Q: What does DFT-HSE06 give for LiSbO2 (P21/c)?
A: The theoretical layer band gap is 4.33 eV.

Q: What does DFT-HSE06 give for Sr$_2$CaI$_6$ (C2/m)?
A: The theoretical layer band gap is 5.15 eV.

Q: What does DFT-HSE06 give for LiInBr$_4$ (C2/m)?
A: The theoretical layer band gap is 3.77 eV.

Task: estimate the DFT-HSE06 result for Y$_2$NBr$_3$ (C2/m).
Answer: theoretical layer band gap 2.99 eV